First-principles data

RhIrTi4 (space group P4/mmm)
functional: GGA-PBEsol
compression modulus: 187 GPa